Calculated properties

compound & space group & case & functional & largest lasting moment of a d shell in the paramagnet [μB] & largest instantaneous moment of a d shell [μB] \\
\hline
NbWMn4 & P-3m1 & (10-10) surface, 4.1 Å film & PBEsol+DMFT & 3.132 & 3.397 \\
Co2FePd3 & Cm & - & PBEsol+DMFT & 2.545 & 2.793 \\